Simulation summary

Crystal  Space group  System  Method  Remark  As 3d binding energy shift with respect to the pristine bulk [eV]  Initial-state As 3d binding-energy shift with respect to the pristine crystal [eV]  Final-state relaxation contribution to the As 3d BE shift from the perfect-lattice value [eV]
CuAu-I ordered InGaAs2  P-4m2  C on As's site, In and Ga in alternate (001) planes (the real alloy is mostly random), charge -1, atom: As with 2 Ga at 2.50 to 2.57 Å and 2 In at 2.62 Å, 4.0 Å from the defect  r²SCAN ΔSCF  such values missed their lab check; one k-point can split like atoms by about 0.3 eV  -0.29  -0.27  -0.02